Simulation summary

Crystal	Method	Minimum adsorbate–surface Al–Zr distance [Å]	Shortest bond between an Al atom of the adsorbate and an Al atom of the surface [Å]	Minimum adsorbate–surface Br–Al distance [Å]	Longest intra-adsorbate Al-Br bond length [Å]	Al–C bond distance in the adsorbate [Å]	Adsorbate C–C bond length [Å]
Al(C2H5)Br2 adsorbed on Al-terminated D023-ZrAl3(110)	rev-vdW-DF2	2.92	2.94	2.47	2.68	1.99	1.53